| Compound | Method | Linear pressure coefficient of E<sub>g</sub> [meV/GPa] | Calculated bandgap volume deformation potential α<sub>V</sub> [eV] | Calculated direct-gap volume deformation potential a<sub>V</sub> [eV] | Bulk modulus (K) [GPa] |
|---|---|---|---|---|---|
| scheelite-type sodium pertechnetate | DFT-r2SCAN | -70.7 | 2.27 | 2.27 | 32.1 |